| compound | system | functional | remark | result |
|---|---|---|---|---|
| reaction Ti(N(CH3)2)(NH)* → Ti(HN(CH3)2)N* on N/Ti-terminated TiN(100) | - | rev-vdW-DF2 | this method missed its lab check | activation energy from the adsorbed reactant 2.05 eV |
| surface step BHOC(CH₃)(CHC(CH₃)(O))* → BOC(CH₃)(CHC(CH₃)(O))* + H* on the Rh(111) surface | - | optB88-vdW//rev-vdW-DF2 | the same calculation in rev-vdW-DF2 missed its lab check | activation energy from the adsorbed reactant 0.01 eV |
| the reaction PF3* → PF2* + F* on Ru(0001) | - | rev-vdW-DF2 | this method missed its lab check | activation energy from the adsorbed reactant 0.91 eV; apparent activation barrier, referenced to the gas-phase reactant -0.90 eV |
| the reaction CCCC* → 2 C2* on Ir(111) | - | RPBE//rev-vdW-DF2 | - | activation energy from the adsorbed reactant 1.34 eV |
| decomposition of adsorbed CH₃NH₂ to adsorbed CH₃ and adsorbed NH₂ on the Mo(111) surface | - | rev-vdW-DF2 | this method missed its lab check | activation energy from the adsorbed reactant 1.53 eV; apparent activation barrier, referenced to the gas-phase reactant 0.27 eV |
| reaction AlH2(N(CH3)3)* → AlH2* + N(CH3)3* on Al-terminated θ-CuAl2(001) | - | r2SCAN+rVV10//rev-vdW-DF2 | the same calculation in rev-vdW-DF2 missed its lab check | activation energy from the adsorbed reactant 0.87 eV |
| the reaction Ti(CH3)Cl3* → TiCl3* + CH3* on Si-terminated C54-TiSi2(111) | - | rev-vdW-DF2 | this method missed its lab check; the surface itself rearranges | activation energy from the adsorbed reactant 0.16 eV; apparent activation barrier, referenced to the gas-phase reactant -0.95 eV |
| Cl-transfer step from adsorbed WO₂Cl to the W(110) surface, WO₂Cl* → WO₂* + Cl* | - | r2SCAN+rVV10//rev-vdW-DF2 | the same calculation in rev-vdW-DF2 missed its lab check | activation energy from the adsorbed reactant 0.44 eV |
| C₂H₅* → CH₃* + CH₂* on Co/Si-terminated CoSi(100) | - | optB88-vdW//rev-vdW-DF2 | the same calculation in rev-vdW-DF2 missed its lab check | activation energy from the adsorbed reactant 1.33 eV |
| dissociation of surface-bound cyclo[C(CH₂CH₃)CH₂CH₂CH₂CH₂] into cyclo[C(CH₂CH₃)CH₂CH₂CH₂CH]* and H* on CoSi₂(111) terminated by Si | - | optB88-vdW//rev-vdW-DF2 | the same calculation in rev-vdW-DF2 missed its lab check | activation energy from the adsorbed reactant 1.13 eV |
| reaction star-C4* → CCC* + C* on Si-terminated IrSi(011) (axes b < a < c) | star-C4: three bare carbon atoms around a fourth | RPBE//rev-vdW-DF2 | - | activation energy from the adsorbed reactant 1.27 eV |
| dissociation of adsorbed CH₂ into adsorbed CH and an adsorbed H atom on Si-terminated MnP-type RhSi(011) (axes b < a < c) | - | r2SCAN+rVV10//rev-vdW-DF2 | the same calculation in rev-vdW-DF2 missed its lab check | activation energy from the adsorbed reactant 1.40 eV |
| reaction Ni(acac)2* → Ni(acac)* + acac* on Al/Ni-terminated NiAl(110) precovered with 1.8 acac per nm² | 1.64 nm² cell, acac: acetylacetonate | rev-vdW-DF2 | this method missed its lab check on clean surfaces' barriers; DFT didn't follow the whole path | activation energy from the adsorbed reactant 0.47 eV; apparent activation barrier, referenced to the gas-phase reactant -1.14 eV |
| the reaction SiH2I2* → SiH2I* + I* on Si-terminated tetragonal MoSi2(112) precovered with 16.9 Si per nm² | 1.24 nm² cell | RPBE//rev-vdW-DF2 | the surface itself rearranges; the layer rearranges into a lower form than its reference; the layer has a lower arrangement that the search missed; counts from the reactant's rearranged layer; the reactant is unbound in this method, so this means little | activation energy from the adsorbed reactant 0.36 eV |
| reaction AlH2(Cp)* → AlH(Cp)* + H* on Al-terminated γ-TiAl(110) | - | rev-vdW-DF2 | this method missed its lab check; a bond is so stretched that an adsorbate may be little more than its pieces; the saddle has no imaginary mode on a rigid slab; the path may not begin at the reactant's pose | activation energy from the adsorbed reactant 0.23 eV |
| CHC_ads → CH_ads + C_ads on Mo₂N(001) (β phase, Mo/N surface termination) | - | optB88-vdW//rev-vdW-DF2 | the same calculation in rev-vdW-DF2 missed its lab check; the saddle has no imaginary mode on a rigid slab; a much lower path may exist | activation energy from the adsorbed reactant 1.69 eV |
| formation of atomic boron and hexafluoroacetylacetonate from BOC(CF₃)(CHC(CF₃)(O)) on Cu(111) (all species adsorbed) | hfac: hexafluoroacetylacetonate | rev-vdW-DF2 | this method missed its lab check | activation energy from the adsorbed reactant 1.92 eV |
| dissociation of adsorbed SiHF₃ into SiHF₂* and F* on Si-terminated NbSi₂(10-12) | - | rev-vdW-DF2 | this method missed its lab check | activation energy from the adsorbed reactant 0.32 eV; apparent activation barrier, referenced to the gas-phase reactant 0.08 eV |
| bond-breaking step that turns adsorbed CH₂CNCH₂ into adsorbed CH₂NCCH plus hydrogen adatom on Ni/Si-terminated NiSi(111) | - | RPBE//rev-vdW-DF2 | the surface itself rearranges | activation energy from the adsorbed reactant 1.05 eV |
| decomposition of adsorbed CHCO to adsorbed CH and adsorbed CO on the Co(0001) surface | - | optB88-vdW//rev-vdW-DF2 | the same calculation in rev-vdW-DF2 missed its lab check | activation energy from the adsorbed reactant 0.42 eV |